Computed values

Calculations on W2Mo2S3Se5 (space group P3m1, trigonal) with HSE03 yield a calculated band gap of 0.86 eV.

With PBE+U, we obtain for Cu2MnNiF7 (space group Imma, orthorhombic) a lattice constant a of 7.587 Å, a lattice constant b of 10.47 Å and a lattice constant c of 7.014 Å.

With PET-OMAD-S (machine-learned potential), we obtain for caesium graphite (CsC8) (space group Fddd, orthorhombic) an energy of formation of -0.10 eV per atom. Measurements on CsC8 (phase not stated) find a formation enthalpy of -20.2 kcal/mol, or -0.0973 eV/atom (298 K).

With PBEsol, we obtain for La2Pt2O7 (space group Fd-3m, cubic) a mean electron mass of 1.19 electron masses.